Relaxed structures from a DFT study of Si on Ga's site at the Ga core of the perfect 60° dislocation in GaAs (F-43m)

They can include metastable forms and reference structures, such as a clean host or a free molecule. Learned potentials proposed many of the starting structures, and made any amorphous part.

The defect in the dipole's cell (As288Ga287Si, charge -1), relaxed in r2SCAN:
576
Lattice="18.9511 -19.7375 -0.8986 22.6495 19.7375 0.508 0 0 16.0337" pbc="T T T"
As 24.878 -0.427 -0.189
Ga 27.123 0.493 -0.221
As 23.027 -3.704 0.017
Ga 18.336 -2.884 0
Ga 25.338 -2.867 0.027
Ga 23.185 -6.167 0.143
As 16.1 -3.759 0.087
As 20.646 -16.856 0.203
Ga 23.024 -16.023 0.203
As 23.189 -13.555 0.235
As 25.608 -10.271 0.231
Ga 20.926 -9.451 0.223
As 20.877 -6.99 0.164
As 27.963 -6.913 0.207
Ga 16.264 -6.201 0.224
As 30.356 -3.434 0.181
Ga 16.116 -16.042 0.263
As 16.272 -13.586 0.326
Ga 25.553 -12.762 0.252
Ga 18.575 -12.743 0.265
As 18.622 -10.286 0.267
Ga 27.954 -9.432 0.271
Ga 30.308 -5.985 0.267
Ga 14.059 -9.494 0.388
As 14.008 -7.068 0.391
Ga 11.646 -3.02 0.417
Ga 32.912 -2.773 0.448
As 11.139 -0.645 0.389
As 11.775 -10.309 0.518
Ga 9.474 -6.37 0.623
As 33.615 -0.381 0.589
As 40.454 -0.439 0.636
Ga 35.984 0.424 0.638
As 7.16 -7.047 0.728
As 9.472 -3.987 0.745
As 36.458 2.859 0.835
Ga 5.17 -2.854 0.875
Ga 1.212 0.445 1.035
Ga 34.423 7.016 0.973
As 5.709 -0.437 1.069
Ga 8.136 0.33 1.066
As 8.82 2.745 1.138
Ga 32.114 3.914 1.071
As 32.109 6.316 1.087
Ga 29.81 10.282 1.172
Ga 11.356 3.451 1.267
As 11.313 6.004 1.252
Ga 13.65 6.925 1.33
Ga 27.543 7.103 1.264
As 13.656 9.445 1.275
As 27.511 9.518 1.267
Ga 16.004 10.265 1.344
As 16.069 12.749 1.336
Ga 25.328 13.597 1.345
As 29.901 3.017 1.447
As 18.404 6.15 1.415
As 25.309 6.18 1.379
Ga 20.711 6.981 1.418
As 20.668 9.443 1.381
Ga 22.972 10.283 1.361
As 23.026 12.74 1.38
Ga 18.428 13.551 1.386
As 18.635 16.013 1.434
As 25.502 16.048 1.417
As 14.447 -0.544 1.547
As 16.253 2.834 1.469
As 23.214 2.861 1.531
Ga 18.556 3.684 1.503
Ga 25.459 3.729 1.479
Ga 21.006 16.863 1.453
As 21.357 -0.444 1.749
Ga 16.677 0.385 1.672
Ga 23.611 0.418 1.741
As 28.402 -0.314 1.858
As 19.52 -3.719 2.026
Ga 21.797 -2.884 1.988
As 26.63 -3.63 2.071
Ga 14.934 -2.93 2.073
Ga 28.994 -2.744 2.131
Ga 19.535 -16.022 2.217
Ga 22.038 -12.73 2.24
As 22.095 -10.264 2.229
Ga 24.426 -9.444 2.225
As 17.419 -7.018 2.228
As 24.398 -6.966 2.162
Ga 19.697 -6.174 2.159
Ga 26.727 -6.114 2.187
As 17.203 -16.884 2.251
As 19.709 -13.563 2.261
Ga 15.169 -12.742 2.345
As 29.118 -10.314 2.295
Ga 17.477 -9.465 2.276
As 31.479 -6.883 2.305
As 15.194 -10.305 2.376
Ga 12.871 -6.266 2.413
Ga 33.863 -6.134 2.435
As 12.752 -3.853 2.4
Ga 10.637 -9.52 2.542
As 34.038 -3.661 2.468
Ga 36.47 -2.871 2.543
As 10.614 -7.121 2.599
As 37.03 -0.447 2.635
Ga 39.387 0.416 2.649
Ga 32.63 0.623 2.561
Si 30.27 0.923 2.623
Ga 6.073 -6.205 2.758
Ga 8.462 -3.094 2.792
As 6.159 -3.773 2.854
Ga 35.441 3.76 2.87
As 35.53 6.19 2.949
As 2.274 -0.41 3.041
As 33.162 3.015 3.015
As 9.052 -0.727 3.094
Ga 4.651 0.438 3.074
As 5.204 2.867 3.105
Ga 7.652 3.622 3.137
Ga 30.976 7.124 3.104
As 7.759 6.115 3.162
Ga 10.138 6.894 3.235
As 30.962 9.527 3.154
As 12.668 2.705 3.31
Ga 28.725 4.027 3.324
As 28.671 6.41 3.271
Ga 12.488 10.325 3.258
Ga 26.388 10.315 3.296
As 26.422 12.751 3.333
Ga 13.148 0.234 3.429
Ga 14.989 3.636 3.429
As 14.878 6.122 3.359
As 21.882 6.158 3.428
Ga 17.207 6.964 3.405
Ga 24.162 7.007 3.384
As 17.18 9.441 3.362
As 24.11 9.458 3.359
Ga 19.509 10.262 3.385
As 19.573 12.727 3.393
Ga 21.901 13.565 3.394
Ga 24.433 16.895 3.438
As 19.766 2.856 3.534
As 26.609 2.895 3.476
Ga 22.041 3.7 3.518
As 22.1 16.024 3.453
As 17.901 -0.446 3.724
Ga 20.163 0.409 3.72
As 24.777 -0.435 3.782
Ga 27.013 0.437 3.755
As 23.015 -3.711 4.021
Ga 18.339 -2.881 4.009
Ga 25.319 -2.862 4.026
Ga 23.179 -6.171 4.149
As 16.103 -3.754 4.095
As 20.643 -16.858 4.215
Ga 23.022 -16.024 4.213
As 23.188 -13.556 4.244
As 25.608 -10.269 4.239
Ga 20.924 -9.454 4.23
As 20.873 -6.994 4.171
As 27.965 -6.907 4.215
Ga 16.269 -6.195 4.232
As 30.365 -3.416 4.196
Ga 16.114 -16.044 4.27
As 16.271 -13.588 4.333
Ga 25.552 -12.761 4.26
Ga 18.573 -12.744 4.272
As 18.62 -10.288 4.275
Ga 27.955 -9.427 4.279
Ga 30.308 -5.969 4.279
Ga 14.069 -9.48 4.395
As 14.014 -7.058 4.399
Ga 11.647 -3.019 4.425
As 11.14 -0.644 4.395
As 11.786 -10.283 4.522
Ga 32.932 -2.725 4.459
Ga 9.475 -6.369 4.632
As 33.588 -0.333 4.592
Ga 35.952 0.413 4.638
As 7.162 -7.044 4.739
As 40.433 -0.436 4.662
As 9.473 -3.986 4.754
As 36.465 2.847 4.841
Ga 5.172 -2.854 4.885
Ga 32.11 3.991 5.037
Ga 34.44 7.05 4.969
As 5.712 -0.438 5.08
Ga 8.138 0.331 5.076
Ga 1.2 0.442 5.053
As 8.822 2.745 5.147
As 32.128 6.379 5.075
Ga 30.224 0.958 5.161
Ga 29.811 10.285 5.184
As 29.825 3.321 5.315
Ga 11.358 3.452 5.276
As 11.315 6.004 5.261
Ga 13.652 6.925 5.338
Ga 27.538 7.118 5.311
As 13.658 9.446 5.284
As 27.509 9.531 5.299
Ga 25.444 3.738 5.448
As 18.406 6.15 5.425
As 25.305 6.189 5.389
Ga 20.712 6.98 5.426
As 20.67 9.442 5.391
Ga 16.004 10.271 5.357
Ga 22.974 10.281 5.372
As 23.028 12.739 5.39
As 16.066 12.756 5.353
Ga 18.426 13.556 5.399
Ga 25.33 13.595 5.355
As 25.504 16.047 5.427
As 16.253 2.833 5.478
As 23.206 2.862 5.542
Ga 18.557 3.684 5.513
As 18.624 16.019 5.454
Ga 20.997 16.864 5.467
As 14.448 -0.544 5.555
Ga 16.677 0.384 5.681
As 21.36 -0.441 5.771
As 28.264 -0.303 5.786
Ga 23.616 0.421 5.763
As 19.521 -3.719 6.035
Ga 21.797 -2.881 5.997
As 26.611 -3.638 6.069
Ga 14.935 -2.931 6.082
Ga 28.944 -2.699 6.097
Ga 19.529 -16.024 6.227
Ga 22.035 -12.733 6.248
As 22.092 -10.267 6.237
Ga 24.422 -9.447 6.233
As 17.42 -7.018 6.236
As 24.392 -6.972 6.169
Ga 19.698 -6.173 6.168
Ga 26.718 -6.117 6.192
As 17.195 -16.887 6.262
As 19.705 -13.565 6.269
Ga 15.164 -12.742 6.35
As 29.118 -10.313 6.301
Ga 17.477 -9.465 6.284
As 31.478 -6.881 6.311
As 15.194 -10.304 6.383
Ga 12.871 -6.266 6.422
Ga 33.856 -6.115 6.449
As 12.752 -3.853 6.409
As 34.015 -3.636 6.494
Ga 32.33 0.706 6.467
Ga 10.637 -9.521 6.551
As 10.614 -7.122 6.609
Ga 36.447 -2.863 6.561
As 36.966 -0.434 6.666
Ga 39.345 0.416 6.674
Ga 6.075 -6.204 6.769
Ga 8.464 -3.094 6.801
Ga 35.41 3.761 6.848
As 6.161 -3.773 6.864
As 35.524 6.192 6.945
As 2.276 -0.414 7.05
As 33.128 3.016 6.968
As 9.053 -0.727 7.103
Ga 4.652 0.437 7.082
As 5.203 2.866 7.114
Ga 7.652 3.622 7.146
Ga 30.984 7.119 7.113
As 7.759 6.115 7.17
Ga 10.138 6.895 7.243
As 30.963 9.522 7.166
As 12.669 2.705 7.32
Ga 28.716 3.976 7.329
As 28.687 6.375 7.31
Ga 12.487 10.327 7.265
Ga 26.384 10.328 7.318
As 26.422 12.759 7.349
Ga 13.151 0.234 7.439
Ga 14.99 3.636 7.439
As 14.879 6.122 7.368
As 21.879 6.16 7.44
Ga 17.209 6.964 7.414
Ga 24.159 7.006 7.396
As 17.181 9.44 7.371
As 24.11 9.458 7.372
Ga 19.511 10.261 7.394
As 19.574 12.726 7.402
Ga 21.903 13.563 7.404
Ga 24.434 16.89 7.448
As 19.765 2.855 7.546
As 26.574 2.936 7.481
Ga 22.039 3.703 7.528
As 22.1 16.021 7.461
As 17.898 -0.448 7.735
Ga 20.158 0.408 7.734
Ga 27.066 0.525 7.727
As 24.838 -0.415 7.803
As 23.021 -3.703 8.03
Ga 18.338 -2.883 8.018
Ga 25.326 -2.853 8.029
As 16.102 -3.757 8.104
As 20.641 -16.858 8.222
Ga 23.021 -16.024 8.221
As 25.606 -10.272 8.247
Ga 20.924 -9.452 8.238
As 20.875 -6.991 8.18
As 27.957 -6.914 8.219
Ga 16.267 -6.198 8.241
Ga 23.182 -6.167 8.157
As 30.327 -3.421 8.178
Ga 16.096 -16.045 8.271
As 16.264 -13.588 8.339
As 23.186 -13.557 8.252
Ga 25.551 -12.763 8.268
Ga 18.568 -12.745 8.279
As 18.62 -10.288 8.283
Ga 27.952 -9.432 8.285
Ga 30.296 -5.972 8.277
Ga 14.065 -9.487 8.402
As 14.011 -7.063 8.408
Ga 11.648 -3.02 8.435
As 11.143 -0.644 8.404
As 11.782 -10.297 8.53
Ga 32.856 -2.697 8.469
As 33.353 -0.252 8.55
Ga 9.476 -6.369 8.642
Ga 35.812 0.446 8.634
As 7.163 -7.047 8.75
As 40.431 -0.439 8.663
As 9.474 -3.987 8.763
As 36.43 2.86 8.834
Ga 5.173 -2.856 8.895
Ga 32.135 3.946 9.009
Ga 34.435 7.032 8.974
As 5.714 -0.439 9.088
Ga 8.138 0.33 9.085
Ga 1.199 0.444 9.056
As 32.125 6.342 9.082
As 8.822 2.744 9.155
Ga 29.813 10.282 9.195
As 29.886 3.145 9.26
Ga 11.357 3.452 9.284
As 11.314 6.004 9.268
Ga 13.651 6.926 9.346
Ga 27.543 7.117 9.323
As 13.657 9.447 9.29
As 27.511 9.529 9.314
As 18.407 6.148 9.435
As 25.307 6.195 9.404
Ga 20.713 6.979 9.439
As 20.671 9.441 9.402
Ga 16.003 10.272 9.363
Ga 22.975 10.279 9.383
As 23.029 12.737 9.401
As 16.066 12.758 9.356
Ga 18.426 13.557 9.406
Ga 25.331 13.592 9.372
As 25.506 16.043 9.439
As 16.255 2.833 9.489
Ga 18.559 3.682 9.525
Ga 25.435 3.746 9.476
As 18.624 16.019 9.457
Ga 20.996 16.862 9.473
As 14.449 -0.545 9.567
As 23.203 2.862 9.555
Ga 16.679 0.384 9.694
As 21.367 -0.441 9.778
As 28.262 -0.356 9.795
Ga 23.624 0.421 9.762
As 19.522 -3.718 10.044
Ga 21.799 -2.882 10.006
As 26.607 -3.652 10.078
Ga 14.935 -2.932 10.091
Ga 28.955 -2.764 10.125
Ga 30.246 0.912 10.091
Ga 19.521 -16.024 10.231
As 22.09 -10.268 10.245
Ga 24.421 -9.451 10.241
As 17.42 -7.016 10.245
As 24.389 -6.975 10.177
Ga 19.698 -6.172 10.177
Ga 26.717 -6.131 10.2
As 17.181 -16.885 10.263
As 19.701 -13.565 10.276
Ga 22.032 -12.734 10.256
As 29.118 -10.314 10.308
Ga 17.479 -9.463 10.293
As 31.475 -6.879 10.311
Ga 15.171 -12.737 10.36
As 15.195 -10.301 10.392
Ga 12.87 -6.27 10.43
Ga 33.853 -6.109 10.446
As 12.752 -3.856 10.417
As 34.011 -3.623 10.472
Ga 10.637 -9.528 10.559
As 10.614 -7.128 10.617
Ga 36.445 -2.855 10.558
As 36.93 -0.42 10.627
Ga 39.326 0.42 10.656
Ga 32.566 0.714 10.717
Ga 6.075 -6.209 10.78
Ga 8.463 -3.096 10.81
As 6.161 -3.777 10.874
Ga 35.446 3.777 10.869
As 33.158 3.071 10.996
As 35.53 6.202 10.959
As 9.051 -0.729 11.112
As 2.278 -0.411 11.051
Ga 4.654 0.439 11.088
As 5.204 2.867 11.121
Ga 30.996 7.102 11.117
Ga 7.652 3.623 11.153
As 7.759 6.115 11.178
As 30.964 9.507 11.173
As 12.667 2.704 11.328
Ga 28.762 3.92 11.283
As 28.709 6.326 11.297
Ga 10.138 6.894 11.25
Ga 12.487 10.328 11.271
Ga 26.393 10.308 11.34
Ga 13.147 0.232 11.447
Ga 14.988 3.635 11.447
As 14.877 6.121 11.375
Ga 17.206 6.962 11.421
Ga 24.163 7.006 11.411
As 17.18 9.439 11.376
As 24.111 9.456 11.385
Ga 19.508 10.261 11.401
As 19.574 12.726 11.407
As 26.425 12.745 11.364
Ga 21.901 13.563 11.411
As 26.6 2.914 11.482
Ga 22.046 3.699 11.546
As 21.884 6.157 11.453
As 22.102 16.021 11.466
Ga 24.433 16.896 11.453
As 19.77 2.855 11.559
As 17.907 -0.447 11.746
Ga 20.172 0.408 11.747
As 24.826 -0.434 11.814
Ga 27.048 0.494 11.758
As 23.02 -3.708 12.04
Ga 18.34 -2.882 12.027
Ga 25.329 -2.87 12.043
As 16.103 -3.757 12.113
As 20.639 -16.856 12.226
Ga 23.02 -16.024 12.227
Ga 20.924 -9.453 12.248
As 20.874 -6.992 12.189
As 27.96 -6.917 12.229
Ga 16.267 -6.198 12.25
Ga 23.182 -6.171 12.167
As 30.343 -3.434 12.202
Ga 16.108 -16.041 12.287
As 23.186 -13.557 12.259
Ga 25.551 -12.763 12.276
Ga 18.571 -12.744 12.29
As 18.62 -10.287 12.292
As 25.606 -10.272 12.255
Ga 27.953 -9.435 12.294
Ga 30.304 -5.986 12.289
As 16.267 -13.586 12.351
Ga 14.064 -9.488 12.413
As 14.011 -7.064 12.417
Ga 11.646 -3.024 12.442
As 11.14 -0.648 12.412
As 11.781 -10.298 12.541
Ga 32.893 -2.744 12.483
Ga 9.474 -6.376 12.65
As 40.428 -0.434 12.648
As 33.528 -0.327 12.671
Ga 35.928 0.436 12.675
As 7.161 -7.059 12.757
As 9.472 -3.992 12.771
Ga 5.172 -2.853 12.901
As 36.446 2.865 12.859
Ga 34.436 7.031 12.99
As 5.714 -0.437 13.094
Ga 8.138 0.331 13.092
Ga 1.197 0.445 13.053
Ga 32.133 3.947 13.051
As 32.125 6.341 13.101
As 8.822 2.745 13.163
Ga 29.814 10.268 13.203
As 29.894 3.109 13.274
Ga 11.357 3.452 13.292
As 11.313 6.004 13.276
Ga 27.577 7.041 13.341
As 13.656 9.447 13.297
As 27.526 9.473 13.324
As 18.403 6.148 13.441
As 25.317 6.18 13.414
Ga 13.65 6.925 13.354
Ga 20.709 6.98 13.445
As 20.667 9.441 13.408
Ga 16.002 10.271 13.366
Ga 22.97 10.281 13.391
As 23.027 12.738 13.407
As 16.066 12.757 13.354
Ga 18.425 13.558 13.408
Ga 25.327 13.602 13.373
As 25.504 16.051 13.443
As 16.251 2.832 13.495
Ga 18.555 3.682 13.532
Ga 25.468 3.734 13.489
As 18.626 16.021 13.452
Ga 20.998 16.865 13.475
As 14.445 -0.547 13.572
As 23.227 2.857 13.566
Ga 16.674 0.382 13.698
As 21.385 -0.438 13.794
As 28.284 -0.367 13.813
Ga 23.652 0.417 13.793
Ga 21.803 -2.881 14.018
As 19.525 -3.716 14.053
As 26.611 -3.658 14.092
Ga 14.932 -2.934 14.099
Ga 28.962 -2.776 14.144
Ga 30.302 0.861 14.061
Ga 19.532 -16.022 14.241
Ga 24.422 -9.451 14.25
As 24.391 -6.976 14.187
Ga 19.699 -6.172 14.186
Ga 26.719 -6.134 14.211
As 17.198 -16.883 14.275
As 19.706 -13.563 14.285
Ga 22.036 -12.733 14.265
As 22.092 -10.267 14.254
As 29.117 -10.315 14.319
Ga 17.479 -9.464 14.302
As 17.421 -7.016 14.254
As 31.479 -6.887 14.325
Ga 15.17 -12.738 14.372
As 15.194 -10.302 14.402
Ga 12.868 -6.273 14.439
As 12.75 -3.858 14.426
Ga 33.862 -6.136 14.455
As 34.036 -3.661 14.485
Ga 10.634 -9.534 14.571
As 10.611 -7.133 14.627
Ga 36.469 -2.87 14.568
As 37.017 -0.443 14.652
Ga 39.381 0.417 14.671
Ga 32.61 0.698 14.731
Ga 6.073 -6.206 14.782
Ga 8.462 -3.095 14.817
As 6.16 -3.774 14.879
Ga 35.441 3.775 14.892
As 33.151 3.063 15.033
As 35.528 6.2 14.975
As 9.053 -0.727 15.119
As 2.274 -0.408 15.055
Ga 4.651 0.439 15.094
As 5.202 2.867 15.128
Ga 30.992 7.092 15.138
Ga 7.651 3.622 15.161
As 7.758 6.115 15.186
As 30.961 9.498 15.185
As 12.667 2.705 15.336
As 28.734 6.243 15.336
Ga 10.137 6.893 15.26
Ga 12.488 10.322 15.281
Ga 26.386 10.322 15.317
Ga 28.813 3.805 15.381
As 14.876 6.122 15.383
Ga 17.205 6.964 15.428
Ga 24.159 7.001 15.414
As 17.178 9.441 15.382
As 24.11 9.454 15.386
Ga 19.507 10.263 15.408
As 19.572 12.728 15.412
As 26.421 12.755 15.357
Ga 21.9 13.566 15.417
Ga 13.146 0.233 15.454
As 26.609 2.897 15.512
Ga 14.987 3.636 15.454
Ga 22.045 3.701 15.546
As 21.879 6.157 15.454
As 22.101 16.025 15.471
Ga 24.433 16.897 15.46
As 19.768 2.855 15.56
As 17.896 -0.449 15.747
Ga 20.156 0.407 15.744
